| Crystal | Symmetry | Case | Method | Remark | Result |
|---|---|---|---|---|---|
| Rb$_3$LuF$_6$ | C2/m | Br dopant on a F site (3-fold site), 1 in 18 | DFT-r2SCAN | - | computed largest energy gap near the Fermi level 5.817 eV; computed HOMO-LUMO energy gap ΔE$_{HL}$ 5.817 eV |
| RbBaRhF$_6$ | F-43m | Cs dopant on a Rb site, 1 in 4 | DFT-HSE06 | - | computed largest energy gap near the Fermi level 4.637 eV; computed HOMO-LUMO energy gap ΔE$_{HL}$ 4.637 eV |
| chalcopyrite CuBSe$_2$ | - | Pd dopant on a Cu site, 6.25% Pd | DFT-HSE06 | doubtful | computed largest energy gap near the Fermi level 1.160 eV |
| GaAl3Sb4 | Amm2 | - | DFT-PBEsol | - | computed largest energy gap near the Fermi level 0.466 eV; computed HOMO-LUMO energy gap ΔE$_{HL}$ 0.466 eV |